Cleavage along the (001) plane of Mo$_2$C (Pbcn, no. 60) (ζ-Fe$_2$N-type (a < c < b), cleaved within a layer whose atoms are divided between the two surfaces, C termination on both) was studied in r2SCAN (remark: not checked against measurements; this cut was chosen for its relaxed work, and a flat one may break fewer bonds), where its rigid W$_{sep}$ (both faces together, unrelaxed) equals 7.44 J/m², its peak tensile stress in unrelaxed cleavage equals 50.6 GPa, its separation δ at maximum traction equals 0.6 Å and its rigid decohesion energy per bond crossing the cleavage plane equals 2.21 eV.
Cleavage along the (211) plane of LiF (Fm-3m, no. 225) (cleavage across an interplanar gap of 0.81 Å, exposing Li and F atoms on each side) was studied in PBEsol on rescaled r²SCAN geometries (remark: not checked against measurements), where its rigid W$_{sep}$ (both faces together, unrelaxed) equals 3.82 J/m² and its peak cohesive stress in unrelaxed cleavage, approximated by the stress at r2SCAN's peak-stress opening equals 19.7 GPa.
Cleavage along the (101) plane of Ga$_2$O$_3$ (C2/m, no. 12) (monoclinic β-Ga₂O₃ type, a > c > b, β = 104°, non-planar cut, two Ga-terminated faces interlocking by 1.27 Å) was studied in r2SCAN (remark: not checked against measurements; this cut was chosen for its relaxed work, and a flat one may break fewer bonds), where its rigid W$_{sep}$ (both faces together, unrelaxed) equals 5.74 J/m², its peak tensile stress in unrelaxed cleavage equals 44.8 GPa, its separation δ at maximum traction equals 0.45 Å and its rigid decohesion energy per bond crossing the cleavage plane equals 2.69 eV.
Cleavage along the (111) plane of InSb (F-43m, no. 216) (fracture surfaces ending in In and Sb layers respectively, originally 2.84 Å apart) was studied in PBEsol on rescaled r²SCAN geometries (remark: not checked against measurements; may depend on the slab's thickness), where its rigid W$_{sep}$ (both faces together, unrelaxed) equals 1.598 J/m².
Within r²SCAN+rVV10 on r²SCAN geometries, cleavage along the (01-12) plane of SiO$_2$ (P3$_1$21, no. 152) (low quartz, separated between planes spaced 0.23 Å, outermost atoms O on one surface and Si on the other) (remark: not checked against measurements; a lower magnetic state may have been missed; may depend on the slab's thickness; the indices depend on the axes' setting, which may be turned 180° about c from the usual one) is found to have a rigid W$_{sep}$ (both faces together, unrelaxed) of 7.18 J/m².